First-principles data

Q: What does RPBE give for Mo self-diffusion along the Σ11 (113)[1-10] symmetric tilt grain boundary in bcc Mo (remark: the same calculation in r2SCAN missed its lab check)?
A: The migration barrier of the Mo vacancy (along [1-10]) is 1.09 eV, the migration barrier of the Mo vacancy (along [33-2]) is 1.09 eV, the migration barrier of the Mo self-interstitial (along [1-10]) is 0.81 eV and the migration barrier of the Mo self-interstitial (along [33-2]) is 1.03 eV.